Simulation summary

crystal & symmetry & system & functional & remark & substitutional energy [eV] \\
\hline
LaY$_2$In$_9$ & P4/mmm, #123 & zirconium substitutional on yttrium, 1 in 4 & optB88-vdW & doubtful: it includes the strain energy of another functional's geometry & 1.0 \\